Calculated properties

Calculations on the gas-phase reaction Li(dmap) + H2O → Li(OH) + Hdmap (dmap: 1-dimethylamino-2-propoxo) with PBE0-D3(BJ) (remark: not checked against measurements) yield a ΔH_rxn at 298 K of 47.6 kJ/mol and a ΔrS(298 K, 1 bar) of 13 J/(mol K). With rev-vdW-DF2//PBE0-D3(BJ), we obtain for the gas-phase reaction Al(EtCp)I2 → Al(cyclo[C(CH2)CHCHCHCH])I2 + CH3 (remark: not checked against measurements) a ΔrH(298 K) of 306.4 kJ/mol. With optB88-vdW//PBE0-D3(BJ), we obtain for the gas-phase reaction MoOCl → MoCl + O (remark: not checked against measurements) a ΔrH(298 K) of 668.9 kJ/mol. Calculations on the gas-phase ligand exchange TiCl4 + AlH(CH3)2 → TiHCl3 + Al(CH3)2Cl with r2SCAN-D4//ωB97X-D3(BJ) (remark: not checked against measurements) yield a ΔrH(298 K) of 10.4 kJ/mol. With ωB97M-V//PBE0-D3(BJ), we obtain for the gas-phase reaction Mg(iPr-amd)2 + H2O → Mg(OH)(iPr-amd) + HiPr-amd (iPr-amd: N,N'-diisopropylacetamidinato) (remark: not checked against measurements) a ΔH_rxn at 298 K of 57.0 kJ/mol, a reaction Gibbs free energy at 298 K and 1 bar of 37 kJ/mol, a reaction Gibbs free energy at 500 K and 1 bar of 22 kJ/mol and a reaction Gibbs free energy at 700 K and 1 bar of 5 kJ/mol. Calculations on the gas-phase protolysis NbF5 + (CH3)2NNH2 → Nb(CH3N(CH3)NH)F4 + HF with ωB97M-V//ωB97X-D3(BJ) (remark: this method missed its lab check on transition metals' reaction enthalpies) yield a ΔrH(298 K) of 11.7 kJ/mol, a ΔrG(100 °C, 1 bar) of 20.4 kJ/mol, a ΔrG(200 °C, 1 bar) of 22.9 kJ/mol, a ΔrG(300 °C, 1 bar) of 25.0 kJ/mol and a ΔrG(400 °C, 1 bar) of 27.1 kJ/mol. With PBE0-D3(BJ), we obtain for the gas-phase reaction Be(OEt)2 → Be(OH)(OEt) + C2H4 (remark: not checked against measurements) a ΔH_rxn at 298 K of 64.7 kJ/mol and a ΔrS(298 K, 1 bar) of 161 J/(mol K). With ωB97M(2)//PBE0-D3(BJ), we obtain for the gas-phase reaction BF3 + H2S → BF2(SH) + HF (remark: not checked against measurements) a ΔH_rxn at 298 K of 78.9 kJ/mol. Calculations on the gas-phase reaction of MoOCl4 with SiH3N(CH3)2 to give MoO(N(CH3)2)Cl3 and SiH3Cl with PBE0-D3(BJ)//ωB97X-D3(BJ) (remark: not checked against measurements) yield a ΔrH(298 K) of -83.9 kJ/mol. With PBE0-D3(BJ), we obtain for the gas-phase reaction cyclo[C(CH2CH3)(SiI3)CHCHCHCH] → cyclo[C(CH2CH3)(SiI2)CHCHCHCH] + I (remark: not checked against measurements) a ΔrH(298 K) of 282.0 kJ/mol and an entropy change of the reaction at 298 K and 1 bar of 147 J/(mol K). With ωB97M(2)//PBE0-D3(BJ), we obtain for the gas-phase reaction Ru(cymene)(tmm) → Ru(tmm) + cymene (cymene: p-cymene, tmm: trimethylenemethane) (remark: not checked against measurements; far from the other functionals) a ΔrH(298 K) of 357.7 kJ/mol. Calculations on the gas-phase reaction Zr(MeCp)(OtBu)3 → Zr(MeCp)(OH)(OtBu)2 + Me2C=CH2 with PBE0-D3(BJ) (remark: not checked against measurements) yield a ΔH_rxn at 298 K of 80.0 kJ/mol and a ΔrS(298 K, 1 bar) of 180 J/(mol K). Calculations on the gas-phase reaction SnH3Me → SnH2 + CH4 with CCSD(T)//PBE0-D3(BJ) (remark: not checked against measurements) yield a ΔH_rxn at 298 K of 51.1 kJ/mol. Calculations on the gas-phase reaction CoBr2 + SiH4 → CoHBr + SiH3Br with CCSD(T)//PBE0-D3(BJ) (remark: not checked against measurements) yield a ΔH_rxn at 298 K of 85.4 kJ/mol. With RPBE//PBE0-D3(BJ), we obtain for the gas-phase reaction Al(CH3)2Cl → Al(CH3)2 + Cl (remark: not checked against measurements) a ΔrH(298 K) of 473.2 kJ/mol. Calculations on the gas-phase reaction AlH(N(CH3)2)2 → AlH(N(CH3)2)(CH3N) + CH3 with RPBE//PBE0-D3(BJ) (remark: not checked against measurements) yield a ΔrH(298 K) of 312.8 kJ/mol. With CCSD(T)//PBE0-D3(BJ), we obtain for the gas-phase reaction Al(CH3CH(CH2)CH3)2(MeCp) → Al(CH3CH(CH2)CH3)(CH3CHCH2)(MeCp) + CH3 (remark: not checked against measurements) a ΔrH(298 K) of 335.4 kJ/mol. With ωB97M-V//ωB97X-D3(BJ), we obtain for the homogeneous gas-phase protolytic reaction between SiBr4 and HI producing SiBr3I and HBr a ΔrH(298 K) of 12.7 kJ/mol, a ΔrG(100 °C, 1 bar) of 8.8 kJ/mol, a ΔrG(200 °C, 1 bar) of 7.9 kJ/mol, a ΔrG(300 °C, 1 bar) of 7.1 kJ/mol and a ΔrG(400 °C, 1 bar) of 6.3 kJ/mol. Calculations on the gas-phase protolysis TiF4 + HCOOH → Ti(HCOO)F3 + HF with ωB97M-V//ωB97X-D3(BJ) (remark: this method missed its lab check on transition metals' reaction enthalpies) yield a ΔrH(298 K) of 38.4 kJ/mol, a ΔrG(100 °C, 1 bar) of 42.6 kJ/mol, a ΔrG(200 °C, 1 bar) of 43.8 kJ/mol, a ΔrG(300 °C, 1 bar) of 44.9 kJ/mol and a ΔrG(400 °C, 1 bar) of 45.9 kJ/mol. Calculations on the gas-phase reaction Sr(NEtMe)2 → Sr(NHMe)(NEtMe) + C2H4 with ωB97M(2)//PBE0-D3(BJ) (remark: not checked against measurements) yield a ΔH_rxn at 298 K of 91.1 kJ/mol. With r2SCAN-D4//ωB97X-D3(BJ), we obtain for the vapor-phase ligand metathesis of TaI5 with AlH3 giving TaHI4 and AlH2I (remark: not checked against measurements) a ΔrH(298 K) of -58.2 kJ/mol. Calculations on the gas-phase reaction Zr(N(CH3)2)4 → ZrH(N(CH3)2)3 + CH3NCH2 with RPBE//PBE0-D3(BJ) (remark: not checked against measurements) yield a ΔrH(298 K) of 146.9 kJ/mol. Calculations on the gas-phase reaction In(OMe)3 → InH(OMe)2 + HCHO with r2SCAN-D4//PBE0-D3(BJ) (remark: not checked against measurements) yield a ΔH_rxn at 298 K of 94.2 kJ/mol. Calculations on the gas-phase addition MoO2F2 + CH3OH → Mo(OHCH2O)(OH)F2 with PW6B95-D3(BJ)//ωB97X-D3(BJ) (remark: not checked against measurements) yield a ΔrH(298 K) of 47.0 kJ/mol.